First-principles data

r²SCAN+U gives cubic Ba2 Fe1 O6 Sb1 in Fm-3m, #225 a barium electric field gradient (Vzz) of -0.059 ×10²¹ V/m², a Ba quadrupolar asymmetry parameter ηQ of 0.00, a Ba quadrupolar coupling constant CQ (absolute value) of 0.339 MHz, a max. NQR freq. (Ba) of 0.170 MHz, an iron electric field gradient (Vzz) of -0.069 ×10²¹ V/m² and a Fe quadrupolar asymmetry parameter ηQ of 0.00.

r2SCAN gives tetragonal ordered Hg₀.₅Zn₀.₅S in I-42d, #122 a zinc electric field gradient (Vzz) of -0.74 ×10²¹ V/m², a Zn quadrupolar asymmetry parameter ηQ of 0.00, a Zn quadrupolar coupling constant CQ (absolute value) of 2.18 MHz, a max. NQR freq. (Zn) of 0.655 MHz, a sulfur electric field gradient (Vzz) of -1.88 ×10²¹ V/m² and a S quadrupolar asymmetry parameter ηQ of 0.37.

r²SCAN+rVV10 gives RbYbSiS4 in P212121 a rubidium electric field gradient (Vzz) of 3.22 ×10²¹ V/m², a Rb quadrupolar asymmetry parameter ηQ of 0.39, a Rb quadrupolar coupling constant CQ (absolute value) of 10.4 MHz, a max. NQR freq. (Rb) of 5.33 MHz, a silicon electric field gradient (Vzz) of -0.95 ×10²¹ V/m² and a Si quadrupolar asymmetry parameter ηQ of 0.63.

r2SCAN predicts that trigonal tantalum nickel arsenide (TaNiAs₂) in P-3m1, #164 has a tantalum electric field gradient (Vzz) of -13.8 ×10²¹ V/m², a Ta quadrupolar asymmetry parameter ηQ of 0.00, a Ta quadrupolar coupling constant CQ (absolute value) of 1056 MHz, a max. NQR freq. (Ta) of 226 MHz, a nickel electric field gradient (Vzz) of -0.15 ×10²¹ V/m² and a Ni quadrupolar asymmetry parameter ηQ of 0.00.

r2SCAN gives triclinic lanthanum zirconium oxide (LaZr₉O₂₀) in P1, #1 a lanthanum electric field gradient (Vzz) of -9.43 ×10²¹ V/m², a La quadrupolar asymmetry parameter ηQ of 0.61, a La quadrupolar coupling constant CQ (absolute value) of 47.0 MHz and a max. NQR freq. (La) of 9.67 MHz.

r²SCAN+rVV10 gives triclinic C₁₂H₁₀ClFN₂O₂ in P-1, #2 a chlorine electric field gradient (Vzz) of 35.2 ×10²¹ V/m², a Cl quadrupolar asymmetry parameter ηQ of 0.18, a Cl quadrupolar coupling constant CQ (absolute value) of 69.5 MHz, a max. NQR freq. (Cl) of 34.9 MHz, a fluorine electric field gradient (Vzz) of 27.3 ×10²¹ V/m² and a F quadrupolar asymmetry parameter ηQ of 0.17.

r2SCAN predicts that Ba2Zn4Ga3Si in P-4m2 has a barium electric field gradient (Vzz) of 3.16 ×10²¹ V/m², a Ba quadrupolar asymmetry parameter ηQ of 0.78, a Ba quadrupolar coupling constant CQ (absolute value) of 18.0 MHz, a max. NQR freq. (Ba) of 9.88 MHz, a silicon electric field gradient (Vzz) of -3.62 ×10²¹ V/m² and a Si quadrupolar asymmetry parameter ηQ of 0.00.

r2SCAN predicts that orthorhombic intermetallic CoPt₆Zn₅ in Immm, #71 has a cobalt electric field gradient (Vzz) of -3.50 ×10²¹ V/m², a Co quadrupolar asymmetry parameter ηQ of 0.03, a Co quadrupolar coupling constant CQ (absolute value) of 35.5 MHz and a max. NQR freq. (Co) of 7.61 MHz.

r2SCAN predicts that tetragonal intermetallic LaIr₂Al₉ in I4₁/amd, #141 has a lanthanum electric field gradient (Vzz) of -3.64 ×10²¹ V/m², a La quadrupolar asymmetry parameter ηQ of 0.00, a La quadrupolar coupling constant CQ (absolute value) of 18.2 MHz and a max. NQR freq. (La) of 3.89 MHz.

r2SCAN gives Mn2HfSe4 in P4122 a hafnium electric field gradient (Vzz) of 2.27 ×10²¹ V/m², a Hf quadrupolar asymmetry parameter ηQ of 0.55, a Hf quadrupolar coupling constant CQ (absolute value) of 185 MHz and a max. NQR freq. (Hf) of 38.4 MHz.

r2SCAN gives hexagonal intermetallic Y₃NiAl₅ in P-62m, #189 an yttrium electric field gradient (Vzz) of -4.69 ×10²¹ V/m², an Y quadrupolar asymmetry parameter ηQ of 0.28, a nickel electric field gradient (Vzz) of 2.06 ×10²¹ V/m², a Ni quadrupolar asymmetry parameter ηQ of 0.00, a Ni quadrupolar coupling constant CQ (absolute value) of 8.08 MHz and a max. NQR freq. (Ni) of 4.04 MHz.

r2SCAN gives tetragonal ordered ScPt₂Ga₀.₅Al₀.₅ in P4/mmm, #123 a gallium electric field gradient (Vzz) of 0.28 ×10²¹ V/m², a Ga quadrupolar asymmetry parameter ηQ of 0.00, a Ga quadrupolar coupling constant CQ (absolute value) of 1.15 MHz, a max. NQR freq. (Ga) of 0.574 MHz and an aluminum electric field gradient (Vzz) of 0.02 ×10²¹ V/m².